Simulation summary

| formula | space group | theory | calculated E_gap [eV] |
|---|---|---|---|
| CaFeO2Br | C2/m | HSE06 | 3.7 |